formula & case & theory & remark & forward barrier [eV] & reverse barrier [eV] & reaction energy (final less initial state) [eV] \\
\hline
near-interface C dangling bond backed by three Si, SiO$_{2}$ on 4H-SiC(1-100) & 1.2 Å into the 4H-SiC from interface 2, total charge 0, reaction: C• + H2 → C-H + H & HISS & one path at one site in one model; the same calculation in HSE06 missed its lab check & 0.83 & 0.73 & 0.10 \\